Simulation summary

TiPtS3Se [P3m1, trigonal], phosphorus substitutional on sulfur (site 3 of 3), sublattice concentration 1/12 by rVV10 → substitution energy 1.79 eV
Mg3BN3 [P4/mmm], (110) surface, 6.5 Å film by HSE12s → calculated band gap 1.63 eV
Ti-Ni-Cu compound TiNi2Cu [Pmmn, orthorhombic], (100) face, 8.3 Å slab by r2SCAN+rVV10 → work function 4.74 eV
CaAl2B2O7 [R-3c, rhombohedral] by r2SCAN meta-GGA → formation energy -3.11 eV/atom
ilmenite-type zinc metatitanate [R-3, rhombohedral], iridium substitutional on titanium, sublattice concentration 1/8 by DFT (PBEsol) → net spin moment of the cell 1 μB, largest spin moment on one atom 0.458 μB
gupeiite (triiron silicide) by SevenNet-0 (machine-learned potential) → bulk modulus 198 GPa
GaAl4B3P8 [Cm], neutral Ga interstitial, 32-atom cell by r2SCAN meta-GGA → largest shift of a host atom 1.018 Å
ScHfTi2Sb2 (scandium hafnium titanium antimonide) [I4mm, tetragonal] by r2SCAN meta-GGA → lattice constant a 3.991 Å, lattice constant c 15.42 Å
Rb3TaS2Se2 [Fmm2, orthorhombic] by MS0 → hole mass (harmonic mean over directions) 1.522 m_e
Co3Cu4Al7 [P4/mmm] by MACE-MPA-0 (machine-learned potential) → shear modulus (Hill average) 64.24 GPa, Young's modulus (Hill average) 168.8 GPa, elastic constant C11 211.2 GPa, elastic constant C12 123.7 GPa, elastic constant C13 128.6 GPa, elastic constant C33 180.8 GPa
Sc5Si2Te2 [Cmce, orthorhombic] by PET-OMat-S (machine-learned potential) → formation energy -0.97 eV/atom
Ga4As3Bi [C2, monoclinic], indium substitutional on gallium (next to 2 As and 2 Bi), sublattice concentration 1/24 by DFT (PBEsol) → substitution energy 0.48 eV
BaLa2Se3 (barium lanthanum selenide) [P-3m1, trigonal], chlorine substitutional on selenium (next to 3 Ba and 3 La), sublattice concentration 1/12 by r2SCAN meta-GGA → substitution energy 0.62 eV
Ta-V-Mn-Os compound TaVMnOs [I4/mmm, tetragonal] by DFT (PBEsol) → formation energy -0.25 eV/atom
Na2ZnPH(100) surface [P21/m, monoclinic], 12.0 Å slab by DFT (PBEsol) → ionization potential 2.17 eV
AgSeO3 [P21/m, monoclinic], freestanding sheet, layer number N = 1 by r2SCAN+rVV10 → density of states within about 0.2 eV of the Fermi level 0.554 states/eV per atom
Li4SrAs2 [R-3m], (11-20) surface, 10.9 Å film by SCAN → electron affinity 2.68 eV
Y-Sc-In compound Y3ScIn4 [P4/mmm, tetragonal] by MACE-MPA-0 (machine-learned potential) → bulk modulus 61 GPa
CaZnPH(11-20) surface [P63mc, hexagonal], 6.0 Å slab by PET-OMAD-S (machine-learned potential) → surface energy 0.82 J/m2
YAgOSe [R-3m] by DFT (PBEsol) → formation energy -1.92 eV/atom
Mg2Rh2Si (magnesium rhodium silicide) [P4/mbm, tetragonal], (100) face, 6.1 Å slab by r2SCAN+SOC (remark: doubtful: it includes the strain energy of another functional's geometry) → surface energy 1.91 J/m2
Y2TeS [P63/mmc], Se substituting for S, 1 in 8 by rVV10 → density of states within about 0.4 eV of the Fermi level 0.349 states/eV per atom
MnCoGe [P-62m], (10-10) surface, 5.3 Å film by HSE06 hybrid DFT → density of states within about 0.2 eV of the Fermi level 0.240 states/eV per atom, spin polarisation near the Fermi level 17.65 %, largest spin moment on one atom 3.973 μB
ZrTaC [P2/m] by mBEEF (remark: doubtful: it includes the strain energy of another functional's geometry) → energy of mixing from Zr2C and Ta2C in the P-3m1 structure 48.45 meV/atom